formula	space group	method	volume [Å³ per atom]
Ca$_6$SeTe$_2$S$_3$	C2	r2SCAN+D3(BJ)-ATM	26.3
AgV$_2$Ga$_4$	I4/mmm	AM05	15.2